Computed values

At the HISS level, I on the S site (site 1 of 2) in Pt2SSe2Te (space group Cm, monoclinic) (1 in 6) shows a density of states within about 0.4 eV of the Fermi energy of 0.172 states/eV per atom.
At the LDA level, the neutral In vacancy in Mg3NiIn3Ge2 (space group P31m, trigonal) (27-atom cell) shows a density of states within about 0.4 eV of the Fermi energy of 0.356 states/eV per atom.
At the HSE06 level, Au on the Mg site in antifluorite Mg2Pb (1 in 16) shows a density of states within about 0.4 eV of the Fermi energy of 0.138 states/eV per atom.
At the r2SCAN level, Ir4Ru5 (space group I4/mmm, tetragonal) shows a density of states within about 0.4 eV of the Fermi energy of 0.869 states/eV per atom.
According to r2SCAN+D3(BJ)+SOC, the neutral Al vacancy (site 2 of 3) in La2Au3Al4Ge (space group P-4m2, tetragonal) (30-atom cell) has a density of states within about 0.4 eV of the Fermi energy of 0.437 states/eV per atom.
According to LDA, Sr2Zn4AlSn3 (space group P-4m2) (remark: doubtful) has a density of states within about 0.4 eV of the Fermi energy of 0.225 states/eV per atom.
At the r2SCAN level, Fe3Ga2SiGe3 (space group Cmcm, orthorhombic) shows a density of states within about 0.4 eV of the Fermi energy of 0.397 states/eV per atom.
At the vdW-DF2 level, the neutral Co vacancy in Ti3Co2Ga3 (space group P31m, trigonal) (24-atom cell) shows a density of states within about 0.4 eV of the Fermi energy of 0.694 states/eV per atom.
At the r2SCAN+D3(BJ) level, N on the Te site in V2Te (space group P4/nmm, tetragonal) (1 in 8) shows a density of states within about 0.4 eV of the Fermi energy of 0.737 states/eV per atom.
According to HSE06, Sn on the As site (site 1 of 3) in Zr2CuAs4 (space group P-4m2, tetragonal) (1 in 16) has a density of states within about 0.4 eV of the Fermi energy of 0.175 states/eV per atom.
According to r2SCAN, SrIrRhO6 (space group P312) has a density of states within about 0.4 eV of the Fermi energy of 0.506 states/eV per atom, a spin polarization ratio near the Fermi energy of 28.56 % and a maximum spin magnetic moment on a single atom of 0.842 μB.
At the r2SCAN+SOC level, vanadium on the Hf site in HfAsP (space group P4/nmm, tetragonal) (1 in 8) shows a density of states within about 0.4 eV of the Fermi energy of 0.306 states/eV per atom.
According to PBEsol, In2Ga3Sb5 (space group F222, orthorhombic) has a density of states within about 0.4 eV of the Fermi energy of 0.408 states/eV per atom.
According to AM05, Hf on the Zr site (site 1 of 2) in Zr4C2SbS (space group P-6m2, hexagonal) (1 in 16) has a density of states within about 0.4 eV of the Fermi energy of 0.386 states/eV per atom.
At the r2SCAN+rVV10 level, vanadium on the Mo site in Mo2CrMn3 (space group R-3m, rhombohedral) (1 in 8) (remark: doubtful) shows a density of states within about 0.4 eV of the Fermi energy of 0.900 states/eV per atom, a spin polarization ratio near the Fermi energy of -2.09 %, a total spin magnetic moment of the cell of 20.7 μB and a maximum spin magnetic moment on a single atom of 2.371 μB.
At the r2SCAN-L level, a neutral Y interstitial in Y5InSe4 (space group I4/m) (30-atom cell) shows a density of states within about 0.4 eV of the Fermi energy of 0.436 states/eV per atom.
According to MGGAC, a neutral H interstitial in HfTi3C2 (space group P6_3/mmc, hexagonal) (48-atom cell) has a density of states within about 0.4 eV of the Fermi energy of 0.548 states/eV per atom.
At the vdW-DF2 level, the neutral Cu vacancy (site 2 of 2) in Cu3Si (space group Pmmn, orthorhombic) (32-atom cell) shows a density of states within about 0.4 eV of the Fermi energy of 0.278 states/eV per atom.
According to PBEsol, Nb on the Ti site in Ti2Rh (space group I4/mmm, tetragonal) (2.78% Nb) has a density of states within about 0.4 eV of the Fermi energy of 0.620 states/eV per atom.
At the HSE06+D3(BJ) level, Te on the Se site (site 2 of 5) in TaSn4Se10 (space group P-3m1, trigonal) (1 in 30) (remark: doubtful) shows a density of states within about 0.4 eV of the Fermi energy of 0.148 states/eV per atom.
According to PBEsol, La4SnAsS2 (space group P2/m, monoclinic) has a density of states within about 0.4 eV of the Fermi energy of 0.405 states/eV per atom.
At the PBEsol level, Zr substituting for Ti (site 2 of 2) in Ti8GaC4 (space group I4/m) (6.25% Zr) shows a density of states within about 0.4 eV of the Fermi energy of 0.603 states/eV per atom.
According to HISS, a neutral O interstitial in W2Pt3Pd (space group Pmm2, orthorhombic) (36-atom cell) has a density of states within about 0.4 eV of the Fermi energy of 0.385 states/eV per atom.
According to PBEsol, Nb2SnC (space group Cmcm, orthorhombic) has a density of states within about 0.4 eV of the Fermi energy of 0.482 states/eV per atom.
According to r2SCAN, a neutral Hf-on-Zr antisite defect in HfZrCTe (space group P6_3mc, hexagonal) (32-atom cell) has a density of states within about 0.4 eV of the Fermi energy of 0.250 states/eV per atom.
According to MS-B86bl, a neutral Ag-on-Au antisite (8-fold site) in Sr3Au9Ag2 (space group C2/m) (28-atom cell) has a density of states within about 0.4 eV of the Fermi energy of 0.283 states/eV per atom.
At the PBEsol level, Zr4Zn2InGa (space group Cmmm, orthorhombic) shows a density of states within about 0.4 eV of the Fermi energy of 0.711 states/eV per atom and an enthalpy of mixing ΔH_mix from the I4/mmm end members Zr2ZnIn and Zr2ZnGa of 9.370 meV/atom.
According to r2SCAN+SOC, Sc3RuGa3Ge2 (space group P31m, trigonal) has a density of states within about 0.4 eV of the Fermi energy of 0.262 states/eV per atom.
At the r2SCAN level, W on the Sn site in fluorite-type PtSn2 (1 in 16) shows a density of states within about 0.4 eV of the Fermi energy of 0.410 states/eV per atom.
According to HSE06, Ti on the Eu site in EuBi2O4Br (space group P4/mmm, tetragonal) (1 in 4) (remark: doubtful: the run may have ended in a false, metastable or unconverged electronic or spin state) has a density of states within about 0.4 eV of the Fermi energy of 0.194 states/eV per atom, a spin polarization ratio near the Fermi energy of 65.70 %, a total spin magnetic moment of the cell of 18.65 μB and a maximum spin magnetic moment on a single atom of 6.234 μB.
At the PBEsol level, C on the O site in Zr3NbO (space group Pm-3m, cubic) (1 in 8) shows a density of states within about 0.4 eV of the Fermi energy of 0.802 states/eV per atom.
According to r2SCAN, Hf on the Ca site in Ca2Pd2Si (space group Fdd2, orthorhombic) (1 in 12) has a density of states within about 0.4 eV of the Fermi energy of 0.466 states/eV per atom.